Crystal & Space group & Case & Functional & Result \\
\hline
tetragonal BaZnSn$_{3}$ & No. 107 & - & Ziman's formula (on r²SCAN's electron-phonon coupling, with PBEsol's spin-orbit correction) & relative increase in electron-phonon resistivity with temperature at 300 K in r²SCAN (spin-orbit correction included, if any) 0.341 % per K \\
monoclinic CaNiSn & No. 14 & - & r²SCAN, from the Fermi surface & ⟨ħω_p⟩ 2.52 eV \\
rhombohedral NiHfF$_{6}$ & No. 148 & - & r²SCAN+U & calculated E$_{g}$^dir 5.54 eV; calculated electronic band gap E$_{g}$ with SOC included 5.49 eV \\
HfFe6Ge6 & P6/mmm & transition: Néel & DFT-r2SCAN & energy of the spin-disordered state relative to the magnetically ordered state 241 meV per spin; local magnetic moment ratio m$_{disordered}$/m$_{ordered}$ 93 %; pressure of the spin-disordered paramagnetic state relative to the magnetically ordered state -0.1 GPa \\
monoclinic Ti$_{5}$Sn$_{2}$ & No. 12 & - & DFT-PBEsol & magnetic moment 0.0 μ_B/atom \\
orthorhombic Sr$_{2}$Cu$_{3}$O$_{5}$ & No. 65 & - & DFT-r2SCAN & shear modulus 58 GPa; tensile modulus 149 GPa \\
rhombohedral Li$_{2}$SrZn$_{2}$Si$_{2}$ (0001) & No. 166 & - & DFT-r2SCAN & workfunction 2.7 eV \\
orthorhombic ScIrGe & No. 62 & - & DFT-r2SCAN & lowest principal value of ρ$_{e}$-ph at 300 K from the r2SCAN functional 70.44 μΩ·cm \\
tetragonal MnNi$_{5}$ & No. 123 & - & DFT-r2SCAN & density 8.79 g/cm^3; E$_{hull}$ (compound itself excluded from the hull) 9 meV atom⁻¹; energy of cohesion 4.54 eV atom⁻¹; N(E$_{F}$) 0.86 per eV per atom \\
orthorhombic Hf$_{5}$Rh$_{2}$In$_{4}$ (210) & No. 55 & - & DFT-r2SCAN & surface energy γ 1.6 J/m2 \\
wurtzite-stannite copper cadmium germanium sulfide & - & - & strained cells' levels (r²SCAN, without spin-orbit coupling) & DP constant for holes 1.7 eV \\
beta-copper pyrovanadate & No. 15 & temperature: 300 & Boltzmann equation in the hybrid HSE06 & avg. phonon linewidth/frequency (300 K, BTE, HSE06) 3.96 %; coherence fraction κ$_{C}$/κ$_{L}$ at 300 K (HSE06, BTE) 26.89 % \\
monoclinic Zr$_{4}$N$_{3}$ (001) & No. 12 & - & DFT-r2SCAN & workfunction 3.4 eV \\
rhombohedral BiInTe$_{2}$ & No. 166 & - & DFT-r2SCAN & density 7.14 g/cm^3; E$_{hull}$ (compound itself excluded from the hull) 61 meV atom⁻¹; energy of cohesion 2.59 eV atom⁻¹; N(E$_{F}$) 0.01 per eV per atom \\
Mg30ZnSnO32 & P4/mmm & temperature: 300 & DFT-PBEsol & maximum directional κ$_{lat}$ at T = 300 K from the phonon BTE with PBEsol force constants 11.48 W m⁻¹ K⁻¹; average lattice thermal conductivity of the isotopically pure crystal at 300 K (BTE, PBEsol) 11.09 W m⁻¹ K⁻¹; four-phonon scattering fraction for heat-carrying phonons at 300 K (BTE, PBEsol) 4.5 %; phonon mean free path at 50% cumulative lattice thermal conductivity at 300 K (BTE, PBEsol) 91.4 nm; a-axis lattice thermal conductivity at 300 K (BTE, PBEsol) 10.51 W m⁻¹ K⁻¹; lattice thermal conductivity along the b axis at 300 K from the Boltzmann transport equation with PBEsol 10.51 W m⁻¹ K⁻¹ \\
SrMgNi(PO4)2 & P-1 & - & Boltzmann equation in r²SCAN+U & κ$_{C}$/(κ$_{P}$ + κ$_{C}$) at T = 300 K (r2SCAN+U phonon BTE) 15.09 %; r2SCAN+U BTE mode-averaged phonon linewidth normalized by frequency at 300 K 2.76 % \\